amorphous SiO2 surface with an OH density of 4.1 nm⁻², reaction [C2H3O2]* + Ru(dmpd)2 → dmpd* + [C2H3O2]Ru(dmpd) (Ru(dmpd)2 = bis(2,4-dimethylpentadienyl)ruthenium) at a full inhibitor layer of acetic acid (bound by AcOH + OH* → C2H3O2* + H2O; 3.4 per nm²), 1.45 nm² cell
functional: HSE06-D3(BJ)//r2SCAN+rVV10
remark: not checked against measurements; one patch of a glass that a learned potential made; the by-product is still bonded; the slab has a lower form
energy of the byproduct-bound intermediate relative to the separated reactants: 0.30 eV

clean Pd(111) surface, etch step ClF3(g) → ClF2 (on 3 Pd) + F (on 3 Pd) (ClF3 breaking its Cl-F bond), 1.05 nm² cell
functional: RPBE//r2SCAN+rVV10
remark: not checked against measurements; its electronic state is in doubt
energy change from the separated reactants to the product: -2.29 eV

CO* dissociation to C* and O* on the Rh(211) surface in the presence of preadsorbed oxygen (7.5 atoms/nm²), 1.07 nm² cell
functional: RPBE//rev-vdW-DF2
remark: not checked against measurements; the layer rearranges into a higher form than its reference, and a lower one may exist
energy change of the surface reaction, each species adsorbed on its own: 1.55 eV

silicon-rich amorphous SiN:H containing 13 at.% hydrogen (modeled as Si52N56H16), reaction Si-N + HF → Si-F + H-N of one molecule with one Si-N bond, lowest found in a search over such bonds
functional: rev-vdW-DF2 on r2SCAN+rVV10 geometries
remark: the same calculation in r2SCAN+rVV10 missed its lab check on reaction energies; the glass is a bond-switching model
overall reaction energy from the free gas molecule and guest-free glass to the product (negative if downhill): -1.53 eV

the reaction Ti(C6H6)* → Ti* + C6H6* on Al-terminated Al3Ti(110)
functional: rev-vdW-DF2
remark: this method puts whole depositions too far uphill
energy change of the surface reaction, each species adsorbed on its own: 1.86 eV

the reaction BN* → B* + N* on Al/Ni-terminated NiAl(110)
functional: rev-vdW-DF2
remark: not checked against measurements
energy change of the surface reaction, each species adsorbed on its own: 0.70 eV

amorphous Al2O3 surface with an OH density of 7.2 nm⁻², reaction O-H* + Mo(MeCp)(CO)2(NO) → O-Mo(CO)2(NO)* + MeCpH (Mo(MeCp)(CO)2(NO) = dicarbonyl(methylcyclopentadienyl)(nitrosyl)molybdenum), 1.11 nm² cell
functional: HSE06-D3(BJ)//r2SCAN+rVV10
remark: not checked against measurements; one patch of a glass that a learned potential made; the slab has a lower form
reaction energy to the adsorbed products, relative to the separated reactants: -0.06 eV
net reaction energy with reactants and products at infinite separation: 0.73 eV
reaction energy from the separated reactants to the separated products, with the surface annealed: 0.42 eV
product desorption energy: 0.80 eV

the reaction Mo(N(CH3)2)(NH3)* → Mo(N(CH3)2)(NH2)* + H* on Mo/N-terminated β-Mo2N(001)
functional: optB88-vdW//rev-vdW-DF2
remark: this method puts whole depositions too far uphill
energy change of the surface reaction, each species adsorbed on its own: -1.05 eV

reaction Mo(N(CH3)2)* → Mo* + N(CH3)2* on Si-terminated hexagonal MoSi2(10-11)
functional: r2SCAN+rVV10//rev-vdW-DF2
remark: this method puts whole depositions too far uphill
energy change of the surface reaction, each species adsorbed on its own: 0.62 eV

CH3CH(CH3)OH* dissociation to CH3CH(CH2)OH* + H* at the (110) surface of molybdenum
functional: optB88-vdW//rev-vdW-DF2
remark: not checked against measurements
energy change of the surface reaction, each species adsorbed on its own: -0.44 eV

Si(111), with one Cl on each top Si atom, etch step (*Si)2SiCl2 + Cl(g) → (*Si)SiCl3 + *Si• (Cl• breaking the Si-Si back bond; once the site has reacted with 1 Cl2), 1.15 nm² cell
functional: RPBE//r2SCAN+rVV10
remark: not checked against measurements; an adsorbed atom starts beneath the surface; includes the strain of a crowded layer; its electronic state is in doubt; other bonds change too; without the halogen atom's spin-orbit coupling
energy change from the separated reactants to the product: -2.89 eV

the reaction CCHCH2CC* → CCH2CHC* + C* on Ir(111)
functional: RPBE//rev-vdW-DF2
remark: not checked against measurements
energy change of the surface reaction, each species adsorbed on its own: -0.26 eV

clean Si(001)-2×1, reaction Ga (second layer) + Si (top layer) → Ga (top layer) + Si (second layer) (direct exchange between the top two layers; the two bonded atoms swap places directly, with no adatom or vacancy to help), 2.36 nm² cell
functional: rev-vdW-DF2//r2SCAN+rVV10
remark: not checked against measurements; a bare dimer is flat rather than buckled in some state
reaction energy: -0.51 eV
reaction energy to the product at the most stable site found: -0.60 eV

clean Ru(0001) surface, reaction Hf(NEtMe)4 → Hf(NEtMe)3* + NEtMe* (Hf(NEtMe)4 = tetrakis(ethylmethylamido)hafnium), 1.01 nm² cell
functional: optB88-vdW//r2SCAN+rVV10
remark: not checked against measurements
reaction energy to the adsorbed products, relative to the separated reactants: -2.42 eV

clean Co(0001) surface, reaction MoO2Cl2 → MoOCl2* + O* at a full inhibitor layer of ethanol (bound by EtOH → C2H5O* + ½ H2; 5.4 per nm²), less one molecule per cell,, 1.47 nm² cell
functional: optB88-vdW//r2SCAN+rVV10
remark: not checked against measurements; its electronic state is in doubt; the reference layer relaxed to a lower form
reaction energy to the adsorbed products, relative to the separated reactants: -0.82 eV

cyclo[CH2CH2CH2CH2CH2]* → cyclo[CH2CH2CH2CH2CH]* + H* on Al/Sc-terminated Al3Sc(111)
functional: rev-vdW-DF2
remark: not checked against measurements
energy change of the surface reaction, each species adsorbed on its own: 0.11 eV

amorphous Ta2O5 surface with an OH density of 4.7 nm⁻², reaction MoCl5 → MoCl4* + Cl* (with one of the surface's O pulled off it and onto the Mo in the product's settled form), 1.27 nm² cell
functional: r2SCAN+rVV10
remark: not checked against measurements; one patch of a glass that a learned potential made; other bonds change too; the slab has a lower form
ΔE, separated reactants → adsorbed products, annealed surface: -2.68 eV

MoI4* + SiH3* -> MoI3* + SiH3I* on Si-terminated Mo3Si (110)
functional: RPBE//rev-vdW-DF2
remark: this method puts whole depositions too far uphill
energy change of the surface reaction, each species adsorbed on its own: -0.68 eV

amorphous HfO2 surface with an OH density of 6.7 nm⁻², reaction O-H* + Hf(MeCp)2Me2 → O-Hf(MeCp)Me2* + MeCpH (Hf(MeCp)2Me2 = dimethylbis(methylcyclopentadienyl)hafnium) at a full inhibitor layer of butanethiol (bound by BuSH + OH* → C4H9S* + H2O; 3.3 per nm²), less one molecule per cell,, 1.19 nm² cell
functional: optB88-vdW//r2SCAN+rVV10
remark: not checked against measurements; one patch of a glass that a learned potential made; the separated products may be too high
net reaction energy with reactants and products at infinite separation: -0.68 eV

Nb(110) with a terrace F coverage of 0.8 nm⁻², etch step *NbF4 + *F → NbF5(g) (the Nb is an adatom, and takes F from the terrace), 1.23 nm² cell
functional: r2SCAN+rVV10
remark: not checked against measurements; its electronic state is in doubt
E_rxn to the adsorbed product (lowest-energy configuration found): 1.27 eV

a-Si3N4 surface bearing 4.3 NH2 groups and 4.3 NH groups per nm², reaction NH2* + EtOH → OEt* + NH3 (EtOH = ethanol), 1.16 nm² cell
functional: ωB97M-V//r2SCAN+rVV10
remark: not checked against measurements; its edge-sharing tetrahedra may be unusually reactive; one patch of a glass that a learned potential made; the slab has a lower form
reaction energy to the adsorbed products, relative to the separated reactants: -1.27 eV
net reaction energy with reactants and products at infinite separation: -0.75 eV
product desorption energy: 0.51 eV

the reaction Ta(CH3NCH2)(N(CH3)2)* → Ta(N(CH3)2)* + CH3NCH2* on Si-terminated TaSi2(10-12)
functional: optB88-vdW//rev-vdW-DF2
remark: this method puts whole depositions too far uphill
energy change of the surface reaction, each species adsorbed on its own: 0.11 eV

formation of SiN(CH3)2* and an adsorbed fluorine atom from SiFN(CH3)2* on silicon-terminated C49-type TiSi2(021) (Miller indices for a < c < b)
functional: r2SCAN+rVV10//rev-vdW-DF2
remark: not checked against measurements
energy change of the surface reaction, each species adsorbed on its own: -0.10 eV

dissociation step *CH2N(CH2)CHC(CH2)O → *CH2NCHC(CH2)O + *CH2 on the (111) facet of Cu
functional: RPBE//rev-vdW-DF2
remark: not checked against measurements
energy change of the surface reaction, each species adsorbed on its own: 0.63 eV